First-principles data

According to DFT-r2SCAN, MgPtGa (space group I4mm) has a formation energy of -0.66 eV per atom. According to rMS-RPBEl, Co4CuRhAl2 (space group Cmmm) (remark: doubtful: it includes the strain energy of another functional's geometry) has a formation energy of -0.22 eV per atom.